Computed values

1. SnSi5 (P3m1), +1% biaxial strain in the (0001) plane, other dimensions held: DFT (PBE) lowest optical phonon at the zone centre (negative if imaginary) 68.10 cm⁻¹
2. TaW2 (Fmmm), +1.2% biaxial strain in the (001) plane: EAM (force field) lowest optical phonon at the zone centre (negative if imaginary) 87.82 cm⁻¹
3. Fe3Ni5Zn2 (P4/mmm): MACE-MPA-0 (machine-learned potential) lowest optical phonon at the zone centre (negative if imaginary) 65.03 cm⁻¹
4. Ga2Al2N3Sb (Pm): MACE-MPA-0 (machine-learned potential) lowest optical phonon at the zone centre (negative if imaginary) 67.76 cm⁻¹
5. AuAg2In (P-6m2): MACE-MPA-0 (machine-learned potential) lowest optical phonon at the zone centre (negative if imaginary) 43.88 cm⁻¹
6. Co2NiSi6 (I4/mmm): PET-OMat-S (machine-learned potential) lowest optical phonon at the zone centre (negative if imaginary) 134.0 cm⁻¹
7. zinc-blende GaAs (F-43m), +2% biaxial strain in the (110) plane: MACE-MPA-0 (machine-learned potential) lowest optical phonon at the zone centre (negative if imaginary) 234.6 cm⁻¹
8. hexagonal-diamond germanium (P6_3/mmc), +3.6% shear strain between [11-20] and [0001]: DFT (PBEsol) lowest optical phonon at the zone centre (negative if imaginary) 48.38 cm⁻¹
9. B20 osmium monosilicide: DFT (PBEsol) lowest optical phonon at the zone centre (negative if imaginary) 119.1 cm⁻¹
10. ordered Mg0.25Zn0.75S0.5Se0.5 (P3m1): PET-OMAD-S (machine-learned potential) lowest optical phonon at the zone centre (negative if imaginary) 43.32 cm⁻¹
11. ordered GaP0.5Sb0.5 (R3m): DFT (PBE) lowest optical phonon at the zone centre (negative if imaginary) 56.90 cm⁻¹
12. AgNO2 (Imm2): PET-MAD-S 1.6+D3(BJ) (machine-learned potential) lowest optical phonon at the zone centre (negative if imaginary) 57.56 cm⁻¹
13. ordered In0.5Al0.5Sb (P-4m2), +1% uniaxial strain along [100], other dimensions held: PET-MAD-S 1.6 (machine-learned potential) lowest optical phonon at the zone centre (negative if imaginary) 50.23 cm⁻¹
14. HfZrTiO6 (P3m1): MACE-MPA-0 (machine-learned potential) lowest optical phonon at the zone centre (negative if imaginary) -90.34 cm⁻¹
15. zinc(II) oxide, +3% biaxial strain in the (0001) plane: PET-MAD-S 1.6 (machine-learned potential) lowest optical phonon at the zone centre (negative if imaginary) 99.90 cm⁻¹
16. Pb4CdSeTe4 (R3m): GFN1-xTB (tight binding) lowest optical phonon at the zone centre (negative if imaginary) 41.14 cm⁻¹
17. MnCrC2O6 (R-3): PET-OMat-S (machine-learned potential) lowest optical phonon at the zone centre (negative if imaginary) -210.5 cm⁻¹
18. ordered Ge0.875Si0.125 (Amm2): DFT (PBE) lowest optical phonon at the zone centre (negative if imaginary) 59.13 cm⁻¹
19. ordered W0.5Mo0.5 (Cmmm), +2% biaxial strain in the (010) plane, other dimensions held: EAM (force field) lowest optical phonon at the zone centre (negative if imaginary) 138.9 cm⁻¹
20. AlB3N3Sb (Pmm2): PBE+D3(BJ) lowest optical phonon at the zone centre (negative if imaginary) -201.3 cm⁻¹
21. NaNbS2 (P6_3/mmc), -1.5% biaxial strain in the (0001) plane: DFT (PBE) lowest optical phonon at the zone centre (negative if imaginary) 52.00 cm⁻¹
22. ordered Mg0.5Zn0.5Se (P3m1): DFT-LDA lowest optical phonon at the zone centre (negative if imaginary) 49.36 cm⁻¹
23. Co5Pd (Amm2): PET-OMat-S (machine-learned potential) lowest optical phonon at the zone centre (negative if imaginary) 80.74 cm⁻¹
24. t-tellurium, -1.5% uniaxial strain along [11-20]: DFT (PBEsol) lowest optical phonon at the zone centre (negative if imaginary) 78.37 cm⁻¹
25. ordered In0.5GaAl0.5Se3 (Cm): SevenNet-0 (machine-learned potential) (remark: doubtful: it relaxed to a cell whose proportions differ from the given one's by over 8%) lowest optical phonon at the zone centre (negative if imaginary) 31.87 cm⁻¹
26. ThCd2 (P6/mmm): DFT-LDA lowest optical phonon at the zone centre (negative if imaginary) 70.12 cm⁻¹
27. ScInAl2O6 (P-3m1), at 3 GPa: DFT (PBEsol) lowest optical phonon at the zone centre (negative if imaginary) 111.1 cm⁻¹, mean electronic relative permittivity 4.005
28. NbZr5N6 (C2/m): PET-MAD-S 1.6 (machine-learned potential) lowest optical phonon at the zone centre (negative if imaginary) 87.36 cm⁻¹
29. TiTaRu2 (Fm-3m): SevenNet-0 (machine-learned potential) lowest optical phonon at the zone centre (negative if imaginary) 69.03 cm⁻¹
30. Ti5MoAl10 (P4mm): PET-OMat-S (machine-learned potential) lowest optical phonon at the zone centre (negative if imaginary) 88.22 cm⁻¹
31. LuScN2 (C2/m): PET-OMAD-S (machine-learned potential) lowest optical phonon at the zone centre (negative if imaginary) 125.1 cm⁻¹
32. Co2Ni3Si10 (Immm): SevenNet-l3i5 (machine-learned potential) lowest optical phonon at the zone centre (negative if imaginary) 71.59 cm⁻¹